compound & space group & system & functional & remark & result \\
\hline
V4Ni & #12 & -3% biaxial strain in the (001) plane & r2SCAN & - & density of states within about 0.2 eV of the Fermi level 1.237 states/eV per atom; energy relative to the unstrained cell 17.35 meV/atom; mean in-plane stress, positive in tension -5.465 GPa \\
RbMgSbI6 & #149 & at 4 GPa & PET-OMAD-S (machine-learned potential) & without LO-TO splitting & top optical phonon 257 cm⁻¹ \\
Fe6ZnGe & #123 & -1.6% biaxial strain in the (001) plane & PBEsol & - & volume 11.5 Å³ per atom \\
SrMg2Ag3 & P6/mmm & - & SCAN & - & theoretical band gap 0.00 eV \\